First-principles data

With MS2, we obtain for the (11-20) facet of NaAuTe [P63/mmc] (9.4 Å film) an ionization potential of 5.36 eV. Calculations on a sheet of Pt3SeS5 with r²SCAN (remark: doubtful) yield an ionization potential of 6.64 eV. Calculations on a sheet of Pt2S2SeTe [P3m1] (1 layer) with PBE+D3(BJ) (remark: doubtful) yield an ionization potential of 5.84 eV. With rVV10, we obtain for a sheet of ZrSnS4 [P2/m] (2 layers) an ionization potential of 6.74 eV. Calculations on a (110) film of cesium iodide (about 10 Å thick, with Tl for the outermost Cs) with r²SCAN yield an ionization potential of 5.84 eV. With r²SCAN, we obtain for the (100) facet of ordered GaP0.4As0.4Sb0.2 [Imm2] (8.0 Å film) an ionization potential of 4.87 eV. With PW91, we obtain for the (100) surface of HInO2 [Pmn21] (10.0 Å film) an ionization potential of 6.36 eV. With HSE06@PBE, we obtain for the (001) facet of lithium gallate [P41212] (9.6 Å film) an ionization potential of 7.70 eV. Calculations on the (11-20) facet of Ga3SbAs2 [P3m1] (10.4 Å film) with PBE yield an ionization potential of 4.74 eV. With LDA, we obtain for the (11-20) facet of CSi2 [P3m1] (6.4 Å film) an ionization potential of 5.05 eV. Calculations on the (11-20) facet of ordered ZnS0.5Se0.5 [R3m] (7.9 Å film) with WC yield an ionization potential of 5.95 eV. Calculations on the (11-20) surface of MoSi3C4 [P3m1] (6.2 Å film) with PBE yield an ionization potential of 4.92 eV. With RPBE, we obtain for the (11-20) surface of RbAsF6 [R-3] (7.8 Å film) an ionization potential of 9.31 eV. With HSE06, we obtain for a sheet of ordered BiSbTe1.5Se1.5 an ionization potential of 5.63 eV. Calculations on the (110) facet of ordered Hf0.5Ti0.5O2 [Pmc21] (3.6 Å film) with PBEsol yield an ionization potential of 7.49 eV. With HSE06@PBE, we obtain for a (100) film of zirconia (about 10 Å thick) an ionization potential of 8.53 eV. Calculations on the (001) facet of trirutile magnesium tantalate (18.4 Å film) with HSE06@PBE yield an ionization potential of 8.74 eV. Calculations on the (11-20) facet of ordered InAs0.5Sb0.5 [R3m] (8.9 Å film) with PBEsol yield an ionization potential of 4.74 eV. Calculations on the (110) facet of zircon lutetium orthovanadate (7.4 Å film) with HSE06 yield an ionization potential of 8.69 eV. Calculations on a sheet of Al3BN4 with MS2 yield an ionization potential of 5.44 eV. With r²SCAN, we obtain for a (001) film of indium(I) chloride (about 9 Å thick, with Au for the outermost In) an ionization potential of 6.57 eV. Calculations on the (010) facet of Ga2AlP2As [Cm] (7.8 Å film) with PBE0@PBE yield an ionization potential of 6.16 eV. With r²SCAN, we obtain for the (100) facet of KAuS [Cmcm] (6.3 Å film) an ionization potential of 4.72 eV. Calculations on the (11-20) surface of wurtzite ZnTe [P63mc] (8.7 Å film) with PBE yield an ionization potential of 5.39 eV. Experiment gives ZnTe (cubic) an ionisation energy of 5.76 eV (298 K, photoelectric threshold). With r²SCAN, we obtain for the (11-20) facet of ordered Cd0.4Hg0.2Zn0.4S [R3m] (8.0 Å film) an ionization potential of 6.24 eV. Calculations on the (11-20) facet of AlBN2 [R3m] (7.1 Å film) with r²SCAN yield an ionization potential of 5.00 eV. Calculations on the (110) facet of zinc-blende Si0.5Ge0.5 (11.7 Å film, hydrogen-capped) with rSCAN yield an ionization potential of 4.66 eV. With HSEsol, we obtain for the (100) surface of GaAlO3 [Pmn21] (6.1 Å film) (remark: doubtful: the cells may differ in a second way, such as a distortion that only some of them made, so their differences needn't come from the stated change) an ionization potential of 8.25 eV. Calculations on a sheet of ScSbSe2Te [R3m] (1 layer) with LDA (remark: doubtful) yield an ionization potential of 4.95 eV. Calculations on the (11-20) facet of 2H-silicon carbide [P63mc] (9.3 Å film, hydrogen-capped) with WC yield an ionization potential of 5.08 eV. With PBEsol+D3, we obtain for a sheet of ε-gallium telluride [P-6m2] (2 layers) (remark: doubtful) an ionization potential of 4.76 eV. Experiment gives GaTe (C2/m) an ionisation energy of 4.95 eV. With revPBE+D3(BJ), we obtain for the (010) facet of ordered In0.8Al0.2P0.6Sb0.4 [Cm] (8.5 Å film) an ionization potential of 4.93 eV.